| crystal | case | functional | remark | C_Q (e²qQ/h) of ¹⁷O [MHz] | EFG asymmetry parameter η |
|---|---|---|---|---|---|
| amorphous InGaZnO4 generated with a cooling rate of 3 K/ps | O atom (bonded to 1 Ga and 2 Zn; 3.48 Å from the defect) at interstitial H (charge -1; as a hydroxyl; nearest metals Ga at 2.4 Å, Zn at 2.5 Å, Ga at 2.5 Å, Zn at 2.7 Å and Zn at 2.8 Å) | r2SCAN | such values missed their lab check; a learned potential made the glass; it may ionize in a larger cell; metals trap two of the electrons, and in HSE06 such forms are almost never as stable as charge +1; includes a lasting rearrangement of the glass | 4.02 | 0.68 |